{"formula": "GaPbBO4", "sg": "No. 62", "case": "neutral missing Ga atom (VGa), 28-atom simulation cell, with respect to the elemental phases", "xc": "SOGGA", "remark": "doubtful: it includes the strain energy of another functional's geometry", "defect formation energy [eV]": 9.50}
{"formula": "CuBa2Ge3", "sg": "No. 69", "case": "neutral Cu-on-Ge antisite defect (CuGe) (site 1 of 2), 24-atom simulation cell, with respect to the elemental phases", "xc": "PET-OMAD-S (machine-learned potential)", "defect formation energy [eV]": 1.45}
{"formula": "Ti3Mo4RuN8", "sg": "Cm", "case": "neutral N vacancy (site 3 of 8), 32-atom cell, from the pure elements", "xc": "r2SCAN+D3(BJ)+SOC", "remark": "doubtful: it includes the strain energy of another functional's geometry", "defect formation energy [eV]": 2.54}
{"formula": "MnFe2Rh9", "sg": "P4/mmm", "case": "neutral Fe vacancy, 48-atom cell, from the pure elements", "xc": "PET-OMat-S (machine-learned potential)", "remark": "not the ground state", "defect formation energy [eV]": 1.90}
{"formula": "MoTaS4", "sg": "No. 1", "case": "neutral missing Ta atom (VTa), 36-atom simulation cell, with respect to the elemental phases", "xc": "r²SCAN", "remark": "doubtful: it includes the strain energy of another functional's geometry", "defect formation energy [eV]": 7.24}
{"formula": "Mo4S2Se5Te", "sg": "No. 6", "case": "neutral Se-on-S antisite defect (SeS) (site 2 of 2), 24-atom simulation cell, with respect to the elemental phases", "xc": "HSE06+D3(BJ)", "remark": "doubtful: it includes the strain energy of another functional's geometry", "defect formation energy [eV]": 0.31}
{"formula": "LuNa3Cl6", "sg": "No. 146", "case": "neutral missing Na atom (VNa) (site 3 of 3), 30-atom simulation cell, with respect to the elemental phases", "xc": "PBEsol", "defect formation energy [eV]": 5.03}
{"formula": "MoW7Nb2Ta2", "sg": "No. 156", "case": "neutral missing Nb atom (VNb) (14-fold site), 36-atom simulation cell, with respect to the elemental phases", "xc": "PBEsol", "defect formation energy [eV]": 4.41}
{"formula": "PbPtAsO6", "sg": "No. 149", "case": "neutral interstitial Li atom (Li_i), 27-atom simulation cell, with respect to the elemental phases", "xc": "PET-OMat-S (machine-learned potential)", "defect formation energy [eV]": -3.48}
{"formula": "Cu2K4AsSb", "sg": "No. 38", "case": "neutral As-on-Cu antisite defect (AsCu), 32-atom simulation cell, with respect to the elemental phases", "xc": "SOGGA", "remark": "doubtful: it includes the strain energy of another functional's geometry", "defect formation energy [eV]": 0.01}
{"formula": "PtTiS3Se", "sg": "No. 8", "case": "neutral Ti-on-Pt antisite defect (TiPt), 36-atom simulation cell, with respect to the elemental phases", "xc": "PET-MAD-S 1.6 (machine-learned potential)", "remark": "doubtful: it includes the strain energy of another functional's geometry", "defect formation energy [eV]": -3.09}
{"formula": "AuCu7Sn8", "sg": "P-3m1", "case": "neutral Sn vacancy (site 3 of 4), 48-atom cell, from the pure elements", "xc": "MACE-MPA-0 (machine-learned potential)", "defect formation energy [eV]": 1.45}
{"formula": "TiV2Ir", "sg": "P42/mmc", "case": "neutral V-on-Ir antisite, 32-atom cell, from the pure elements", "xc": "HSE06", "remark": "doubtful: it includes the strain energy of another functional's geometry", "defect formation energy [eV]": 2.86}
{"formula": "GaInTe3", "sg": "No. 1", "case": "neutral missing In atom (VIn), 30-atom simulation cell, with respect to the elemental phases", "xc": "PET-MAD-S 1.6+D3(BJ) (machine-learned potential)", "defect formation energy [eV]": 2.00}
{"formula": "TaVW4", "sg": "P4/mmm", "case": "neutral Ta-on-W antisite (next to 4 Ta, 1 V and 9 W), 24-atom cell, from the pure elements", "xc": "PBEsol", "defect formation energy [eV]": 0.17}
{"formula": "In5P3Sb2", "sg": "No. 5", "case": "neutral missing P atom (VP) (site 2 of 2), 40-atom simulation cell, with respect to the elemental phases", "xc": "PET-OMat-S+D3(BJ) (machine-learned potential)", "defect formation energy [eV]": 1.64}